hexagonal HfFeSb [P6_3mc] by WC (remark: doubtful: it includes the strain energy of another functional's geometry) -> formation energy -0.4 eV/atom
Mn5Ge [R32] by DFT (PBEsol) (remark: not the ground state; without LO-TO splitting) -> highest zone-center phonon 321 cm-1
rhombohedral SrMgCu4Sn2 [R-3m] by OFR2 -> calculated band gap 0.0 eV
orthorhombic ZrTi2MoZn2 [Cmmm], +3% [001] uniaxial strain by DFT (PBEsol) -> volume 16 Å³/atom
cubic MgLa3Ru [Pm-3m], biaxially strained by -0.5% in the (001) plane by DFT (r2SCAN) -> density of states within about 0.2 eV of the Fermi level 0.905 states/eV per atom, energy relative to the unstrained cell 0.517 meV/atom, mean in-plane stress, positive in tension -0.439 GPa
monoclinic C6N6O3 [P2_1], +2.25% (001) biaxial strain, out-of-plane dimension fixed by r²SCAN+rVV10 -> energy relative to the unstrained cell 0.978 meV/atom, mean in-plane stress, positive in tension 0.497 GPa
orthorhombic NiPt [Pmma] by DFT (PBEsol) -> volume 13 Å³/atom
tetragonal V2NbGa2 [P4/mbm] by PET-OMat-S (machine-learned potential) -> bulk modulus 156 GPa
tetragonal MgScSn6 [P4/mmm] by SOGGA11 -> volume 26 Å³/atom
MoCo3Pt4 [I4/mmm] by WC -> density of states within about 0.2 eV of the Fermi level 1.230 states/eV per atom, spin polarisation near the Fermi level -31.55 %, largest spin moment on one atom 1.886 μB
monoclinic Bi2SSeTe [Pm] by N12-SX -> calculated band gap 0.9 eV
In3AlSb4 [Pc] by SCAN0 -> calculated band gap 1.4 eV